Simulation summary

| Compound | Space group | Case | Theory | Remark | Result |
|---|---|---|---|---|---|
| Si(100)-(2×1), with one H on each dimer atom | - | Cl atom (bonded to In; one of 3 alike) of intact adsorbed InCl3, coverage 0.85 per nm² | r2SCAN on r2SCAN+rVV10 geometries | at best metastable, as a reacted form is lower | Bader charge of Cl (ground state) -0.58 e; Bader charge of Cl (with the core hole, counting its charge) 0.08 e; adsorbate's gain of Bader electrons with the core hole (which overstates the charge transfer) 0.15; range of the initial-state Cl 2p3/2 shifts over the like atoms (highest less lowest) 0.13 eV |
| reaction MoOCl4(g) + 7/2 SiH2I2(g) → MoSi2(s) + 5/6 SiCl4(g) + 2/3 SiClI3(g) + H2O(g) + 5 HI(g) | - | - | rev-vdW-DF2 | this method missed its lab check, putting depositions too far uphill | electronic reaction energy -0.81 eV; reaction free energy with each gas at 1 bar (200 °C) -2.37 eV; reaction free energy with each gas at 1 bar (300 °C) -2.69 eV; reaction free energy with each gas at 1 bar (400 °C) -3.00 eV |
| gallium nitride (GaN) | P63mc | wurtzite | RPBE | - | lattice constant a 3.245 Å; lattice constant c 5.286 Å |
| the gas-phase dissociative ionization e⁻ + TaCl3(OiPr) → TaCl2(OiPr) + Cl⁺ + 2 e⁻ | - | - | r2SCAN-D4//ωB97X-D3(BJ) | not checked against measurements | thermochemical threshold energy at 0 K 17.46 eV |